DFT results

r2SCAN meta-GGA run on chalcopyrite cadmium germanium diphosphide (I-42d) finished: hole effective mass in the heaviest direction = 0.47 mₑ, separation ΔE between the top valence band and the next lower band at the hole band edge = 0.23 eV, minimum interband spacing to the next-higher band over near-edge electron states = 0.34 eV, smallest separation ΔE_min to the next band for near-edge hole states = 0.16 eV, energy separation between the CBM and the opposite-spin conduction band edge = 0.00 eV, magnitude of the exchange splitting of the valence band edge = 0.00 eV
r²SCAN+rVV10 run on Li6GeBr8 (Fm-3m) finished: hole effective mass in the heaviest direction = 1.73 mₑ, separation ΔE between the top valence band and the next lower band at the hole band edge = 1.65 eV, minimum interband spacing to the next-higher band over near-edge electron states = 0.84 eV, smallest separation ΔE_min to the next band for near-edge hole states = 1.27 eV, energy separation between the CBM and the opposite-spin conduction band edge = 0.00 eV, magnitude of the exchange splitting of the valence band edge = 0.00 eV
r²SCAN+rVV10 run on AgHgSI (Pna2_1) finished: hole effective mass in the heaviest direction = 6.04 mₑ, separation ΔE between the top valence band and the next lower band at the hole band edge = 0.05 eV, minimum interband spacing to the next-higher band over near-edge electron states = 1.04 eV, smallest separation ΔE_min to the next band for near-edge hole states = 0.00 eV
r²SCAN+rVV10 run on AsTe4I (P3m1) finished: hole effective mass in the heaviest direction = 0.83 mₑ, separation ΔE between the top valence band and the next lower band at the hole band edge = 0.50 eV, minimum interband spacing to the next-higher band over near-edge electron states = 0.35 eV, smallest separation ΔE_min to the next band for near-edge hole states = 0.34 eV, mean effective mass m* of the heavier charge carrier = 0.54 mₑ
r²SCAN+rVV10 run on PbBi2S4 (Imma) finished: hole effective mass in the heaviest direction = 0.16 mₑ, separation ΔE between the top valence band and the next lower band at the hole band edge = 0.09 eV, minimum interband spacing to the next-higher band over near-edge electron states = 0.16 eV, smallest separation ΔE_min to the next band for near-edge hole states = 0.08 eV, max(m_e*, m_h*) over all directions = 0.45 mₑ
r2SCAN meta-GGA run on LaAgTi2O6 (Fm-3m) finished: hole effective mass in the heaviest direction = 2.21 mₑ, separation ΔE between the top valence band and the next lower band at the hole band edge = 0.22 eV, minimum interband spacing to the next-higher band over near-edge electron states = 0.00 eV, smallest separation ΔE_min to the next band for near-edge hole states = 0.15 eV
r²SCAN+rVV10 run on NaIn2Cl3 (Cmmm) finished: hole effective mass in the heaviest direction = 0.34 mₑ, separation ΔE between the top valence band and the next lower band at the hole band edge = 1.96 eV, minimum interband spacing to the next-higher band over near-edge electron states = 1.33 eV, smallest separation ΔE_min to the next band for near-edge hole states = 1.86 eV
r2SCAN meta-GGA run on tetragonal thallium monoselenide finished: hole effective mass in the heaviest direction = 1.15 mₑ, separation ΔE between the top valence band and the next lower band at the hole band edge = 0.95 eV, minimum interband spacing to the next-higher band over near-edge electron states = 1.31 eV, smallest separation ΔE_min to the next band for near-edge hole states = 0.85 eV, energy separation between the CBM and the opposite-spin conduction band edge = 0.00 eV, magnitude of the exchange splitting of the valence band edge = 0.00 eV; vs experimental value: hole mass = 0.6 m_e (tetragonal, density-of-states)
r²SCAN+rVV10 run on K2AgSbBr6 (Fm-3m) finished: hole effective mass in the heaviest direction = 0.34 mₑ, separation ΔE between the top valence band and the next lower band at the hole band edge = 1.23 eV, minimum interband spacing to the next-higher band over near-edge electron states = 2.22 eV, smallest separation ΔE_min to the next band for near-edge hole states = 1.13 eV, max(m_e*, m_h*) over all directions = 0.34 mₑ, larger of the electron and hole density-of-states effective masses = 0.94 mₑ
r2SCAN meta-GGA run on Sr2MgTeO6 (I4/m) finished: hole effective mass in the heaviest direction = 2.82 mₑ, separation ΔE between the top valence band and the next lower band at the hole band edge = 0.00 eV, minimum interband spacing to the next-higher band over near-edge electron states = 2.62 eV, smallest separation ΔE_min to the next band for near-edge hole states = 0.00 eV
r2SCAN meta-GGA run on Zn2AsPSe6 (P31m) finished: hole effective mass in the heaviest direction = 1.66 mₑ, separation ΔE between the top valence band and the next lower band at the hole band edge = 0.63 eV, minimum interband spacing to the next-higher band over near-edge electron states = 0.71 eV, smallest separation ΔE_min to the next band for near-edge hole states = 0.36 eV, ⟨m_h*⟩ parallel to the layers (r²SCAN) = 0.44 mₑ
r²SCAN+rVV10 run on KMnOBr2 (P4/mbm) finished: hole effective mass in the heaviest direction = 2.69 mₑ, separation ΔE between the top valence band and the next lower band at the hole band edge = 0.00 eV, minimum interband spacing to the next-higher band over near-edge electron states = 0.49 eV, smallest separation ΔE_min to the next band for near-edge hole states = 0.00 eV